Computed values

Calculations on Ge₃SiC₄ in Pm, #6 with r²SCAN yield a V/N of 12.2 Å³ per atom.
Calculations on CoNi₅S₈ in F-43m, #216 (under uniaxial strain of +2.4% in the [110] direction) with PET-MAD-S 1.6 (machine-learned potential) yield a V/N of 14.7 Å³ per atom.
Calculations on InGa3AsSb3 in Amm2 with DFT-LDA yield a V/N of 27.5 Å³ per atom.
Calculations on Ru₅Pt₄ in I4/mmm, #139 (under uniaxial strain of +2% in the [110] direction) with GGA-PBEsol yield a V/N of 14.2 Å³ per atom.